First-principles data

Crystal  Symmetry  Method  Remark  Formation energy [eV/atom]
La₂Sc₂Sb₂P  I4/mmm  PBEsol  -  -1.14
AgZnGaTe3  Cm  PBEsol+D3(BJ)  doubtful: it includes the strain energy of another functional's geometry  -0.16
Pd5Ag7  C2/m  optPBE-vdW  doubtful: it includes the strain energy of another functional's geometry  -0.05
Rh6Mg4InGa  I4/mmm  HSE06  -  -0.72
Ru₃Ir₂Co₅  P3m1  optPBE-vdW  doubtful: it includes the strain energy of another functional's geometry  0.10
FeMoCo₁₆  C2/m  PET-OMat-S (machine-learned potential)  -  0.04
Au₂InSn  Pmmn  PET-OMAD-S (machine-learned potential)  -  -0.22
Lu₄Co₂Sn₅  C2/m  SCAN+rVV10  doubtful: it includes the strain energy of another functional's geometry  -0.56
ordered Al₀.₃₇₅Ga₀.₆₂₅As₀.₈₇₅Sb₀.₁₂₅  Pm  MACE-MPA-0+D3(BJ) (machine-learned potential)  -  -0.30
Zr₂Ag₃PdSn₂  Pn3̄m  MACE-MPA-0 (machine-learned potential)  -  -0.24
ordered PtSe₁.₅S₀.₅  P3̄m1  LDA  doubtful: it includes the strain energy of another functional's geometry  -0.41
Sr₂CaMgCu₄P₄  C2/m  PET-OMAD-S (machine-learned potential)  -  -0.76
RhNi₃  Pmmn  HSE06  doubtful: it includes the strain energy of another functional's geometry  -0.07
BaRuO4  P21/c  HSE06  -  -1.64
Ta₄Nb₅Rh  P4/mmm  r2SCAN  -  -0.10
Zr₃ZnP  Cmcm  HSE06  doubtful: it includes the strain energy of another functional's geometry  -0.73
ordered Hf₀.₅Ti₀.₅TaPtS₆  P1  r2SCAN+D3(BJ)  -  -1.10
W₃VSe₅Te₃  Pm  PET-MAD-S 1.6 (machine-learned potential)  doubtful: it includes the strain energy of another functional's geometry  -0.46
InSnO₃  P3̄1m  BLYP  -  -1.32
RbNa₂Bi  Fm3̄m  PET-MAD-S 1.6 (machine-learned potential)  -  -0.51
YZrBi  I4/mmm  r2SCAN  -  -0.70
ordered Sn₁.₅Si₁.₅N₄  Cc  HSE06  -  -0.34
Pt2In3  P-3m1  r2SCAN  -  -0.60
Ca₂Au₃InAl₂Ga₂  I2₁2₁2₁  PET-OMat-S (machine-learned potential)  -  -0.53